Calculated properties

Calculations on Al1 In2 La1 (P4/mmm, tetragonal) with PET-OMAD-S (machine-learned potential) yield a bulk modulus of 66 GPa.